Calculated properties

A surface Co atom (bonded to 9 Co, and to Al of the adsorbate; 0.1 Å below the adsorbate-free surface's top heavy atom; one of 2 alike) beside the adsorbed product of the step AlCl3 → AlCl2* + Cl* on bare Co(0001) (coverage 1.19 per nm²) was studied in r2SCAN ΔSCF on r2SCAN+rVV10 geometries (remark: its lab check passed, but had no case like this; the product may have lower forms; about the mean of a spin-split line), where its ΔBE(Co 2p3/2) vs. the substrate peak equals -0.03 eV, its Co 2p3/2 BE shift from the substrate line (initial-state part only) equals -0.15 eV and its final-state component of the Co 2p3/2 CLS (referenced to the substrate line) equals 0.12 eV.